1. AgAuSe4 (No. 11): r²SCAN+rVV10 mean Bader basin volume (Ag) 20.3 Å³, mean Bader basin volume (Au) 22.0 Å³, mean Bader basin volume (Se) 24.4 Å³
2. Y3ONSe2 (No. 12): DFT (r2SCAN) mean Bader basin volume (Y) 14.5 Å³, mean Bader basin volume (O) 14.6 Å³, mean Bader basin volume (N) 19.0 Å³, mean Bader basin volume (Se) 34.2 Å³
3. BaCu4SeS2 (P4/mmm): DFT (r2SCAN) mean Bader basin volume (Ba) 25.1 Å³, mean Bader basin volume (Cu) 13.0 Å³, mean Bader basin volume (Se) 22.2 Å³, mean Bader basin volume (S) 22.4 Å³
4. UCrB4 (No. 55): DFT (r2SCAN) mean Bader basin volume (U) 16.6 Å³, mean Bader basin volume (Cr) 9.2 Å³, mean Bader basin volume (B) 8.3 Å³